First-principles data

Calculations on cubic TaRuFeIn (F-43m) with vdW-DF3-opt2 yield a compression modulus of 224 GPa.

With GGA-PBEsol, we obtain for tetragonal AsGaO₂S (P4mm) (remark: without LO-TO splitting) a highest phonon wavenumber at q = 0 (without LO–TO splitting) of 593 cm^-1.

With GGA-PBEsol, we obtain for tetragonal Pt₃AuPd₂Cu₆ (I4mm) ((100) plane strained biaxially by +3%) an energy relative to the unstrained structure of 13.54 meV atom⁻¹ and an average in-plane stress (tensile positive) of 4.943 GPa.

With r2SCAN+D3(BJ), we obtain for trigonal SnPt₂S₂Se₄ (P3m1) (+0.75% axial strain in the [0001] direction) a lattice parameter a of 3.697 Å, a unit cell dimension c of 16.69 Å, a D_calc of 7.471 g/cm3, an avg. NN distance r_NN of 2.525 Å, a minimum first-shell distance around S of 2.432 Å and a maximum first-shell bond length around sulfur of 2.589 Å.

Calculations on orthorhombic Ti₅Co₆Ni (Immm) with PET-MAD-S 1.6 (machine-learned potential) yield a volume of 12.3 A^3/atom.

With PET-OMat-S (machine-learned potential), we obtain for tetragonal VFe₃ (I4/mmm) (using the VPt₃ cell parameters) an elastic constant C11 of -32.85 GPa, an elastic constant C12 of -13.39 GPa, an elastic constant C13 of -0.67 GPa, an elastic constant C33 of -2.07 GPa and an elastic constant C44 of 61.72 GPa.

With HSE, we obtain for monoclinic Sn₄Ge₄SeSTe₆ (Pm) a computed band gap E_g of 0.58 eV.

With GGA-PBEsol, we obtain for tetragonal LaPtGa₅ (P4/mmm) a ΔH_f of -0.60 eV/atom.

Calculations on triclinic C₈H₁₂Cl₄N₄O₂V₂ (P-1) (P = 1 GPa) with HSE06+D3 yield a computed band gap E_g of 4.09 eV.

With r²SCAN, we obtain for cubic GaSb (Pa-3) ((111) plane strained biaxially by -1.6%) a near-Fermi-level density of states (DOS, window half-width ≈ 0.4 eV) of 0.143 states/eV per atom, an energy relative to the unstrained structure of 5.234 meV atom⁻¹ and an average in-plane stress (tensile positive) of -1.944 GPa.

With r²SCAN, we obtain for Sc2In3YN6 (P3m1) a compression modulus of 190 GPa.

Calculations on trigonal SrNiSO₆ (P312) with HLE17 yield a computed minimum direct band gap of 1.448 eV.

Calculations on monoclinic SnBr₄ (C2/c) (P = 8 GPa) with r²SCAN yield an effective mass of electrons of 0.44 m₀.

Calculations on orthorhombic InGaO₃ (Cmc2₁) with r2SCAN+D3(BJ) yield a hole effective mass (harmonic mean over directions) of 1.460 m₀.

Calculations on orthorhombic RuPd₃Ir₂Si₃ (Amm2) (using the RuPd₃Ni₂Si₃ cell parameters) with r²SCAN yield a θ_D^el of 380.2 K.

Calculations on CaCu2O2 (I41/amd) with rigid-ion Morse (force field) (remark: doubtful: it relaxed to a cell whose proportions differ from the given one's by over 8%) yield a volume of 11.4 A^3/atom.